First-principles data

- Co2NiSi6 [P-3m1], at 5 GPa: PBEsol density of states within about 0.2 eV of the Fermi level 0.230 states/eV per atom
- Au3InSn [P2/m]: PBEsol density of states within about 0.2 eV of the Fermi level 0.297 states/eV per atom
- CaPd2Si2 [I4/mmm], at 6 GPa: BLYP density of states within about 0.2 eV of the Fermi level 0.518 states/eV per atom
- cubic perovskite calcium ruthenium trioxide, on the lattice of SrRuO3: PBEsol density of states within about 0.2 eV of the Fermi level 0.525 states/eV per atom, spin polarisation near the Fermi level 6.99 %
- SbSe4V [P-6m2], +3% biaxial strain in the (11-20) plane, other dimensions held: PBE+D3(BJ) density of states within about 0.2 eV of the Fermi level 0.385 states/eV per atom, spin polarisation near the Fermi level -1.87 %, largest spin moment on one atom 1.030 μB, energy relative to the unstrained cell 9.728 meV/atom, mean in-plane stress, positive in tension 2.229 GPa
- ReS3TeW [P3m1]: LDA density of states within about 0.2 eV of the Fermi level 0.490 states/eV per atom, largest spin moment on one atom 0.000 μB
- Co3NiPdPt [Pmm2]: PBEsol density of states within about 0.2 eV of the Fermi level 1.180 states/eV per atom, spin polarisation near the Fermi level -72.68 %, largest spin moment on one atom 1.823 μB
- LiAg2Ge [Fm-3m]: PW91 density of states within about 0.2 eV of the Fermi level 0.253 states/eV per atom, mean Fermi velocity 9.916 10⁵ m/s